Compound  Space group  System  Functional  Remark  Electron work function [eV]
La6NiSn2  Fm-3m, #225  (111) surface, 11.7 Å thick film  r²SCAN  -  2.70
TiCu2Al4  R3m, #160  (11-20) surface, 7.0 Å thick film  r²SCAN  -  3.96
Zr4FeCu3  P4/mmm, #123  (110) surface, 11.3 Å thick film  PBEsol  -  3.87
Ta8Ru  I4/mmm, #139  (110) surface, 13.8 Å thick film  r²SCAN  -  4.88
TiF  R-3m, #166  ultrathin sheet, layer number N = 1  MS-PBEl  -  3.88
Rh4CuAl5  P4/mmm, #123  (101) surface, 11.6 Å thick film  r²SCAN  -  3.91
YCoGe2  Cmcm  (001) surface, 6.1 Å film  HSE06  doubtful  4.26
Ru5Pt2  Immm, #71  (010) surface, 5.7 Å thick film  r²SCAN  -  4.96
Sc2HfGa  P4/mmm, #123  (110) surface, 4.5 Å thick film  r2SCAN+SOC  -  3.64
HfPdAu2  Pmmn, #59  (001) surface, 20.0 Å thick film  BLYP  -  4.29
Nb2CSSe  -  neutral missing S atom (VS) in a sheet, 35-atom host supercell  HSE06  doubtful  5.19
La5RuSn2  -  (010) film, about 12 Å thick (on the ordered crystal's own axes), with Y for the outermost La  r²SCAN  -  3.11
Sc3AsSe2  C2/m, #12  (010) surface, 5.7 Å thick film  vdW-DF2  -  3.91
ZrPdSb  Pnma, #62  (001) surface, 4.0 Å thick film  HISS  doubtful  3.90
Ti2Co3Ga  P-3m1, #164  (10-10) surface, 10.6 Å thick film  PBEsol  -  4.16
TiCo6Si6  P6/mmm  (10-11) surface, 10.9 Å film  r²SCAN  doubtful  4.95
ordered Zr0.2Ti0.8  I4/m, #87  (001) surface, 8.3 Å thick film  r²SCAN  -  3.95
Y2RuIn3  P6_3/mmc, #194  (10-10) surface, 15.0 Å thick film  PBEsol  -  3.43
ScAlGe  Cmcm, #63  (100) surface, 9.8 Å thick film  sX-LDA  -  4.03
LaMnFeSi2  I-4m2, #119  (100) surface, 7.9 Å thick film  HSEsol  -  3.76
MgY2Se3  -  thin (001)-oriented layer, ~9 Å thick, indexed on the ordered crystal's axes, outermost Y replaced by Sc  PBEsol+U  -  2.52
FeCo5Ni12  Cmmm  (100) surface, 10.4 Å film  HSE12  doubtful: the run may have ended in a false, metastable or unconverged electronic or spin state  4.22
BaCu2Si  Pmmn, #59  (010) surface, 13.1 Å thick film  HSE06  -  2.84
La3Pt2CuIn3  P-62m  (10-10) surface, 20.0 Å film  AM05  -  2.24